At the PBEsol on HSE06 geometries level, tungsten at the gallium position in GaInO4Zn (space group P2/m, #10) (Ga and Zn ordered in rows, charge +2, spin 1/2, about Cs symmetry, nucleus: O with 1 W at 1.93 Å and 3 In at 2.29 to 2.32 Å, 1.93 Å from the atom with the most spin) (remark: sensitive to the k-mesh) shows a ¹⁷O A_iso of -6.38 MHz, an anisotropic part b of the ¹⁷O hyperfine interaction (A∥ = a_iso + 2b) of -6.79 MHz, a ¹⁷O nuclear quadrupole coupling e²Qq/h of 0.73 MHz and an atomic spin population (Voronoi partitioning) of 0.053 electrons.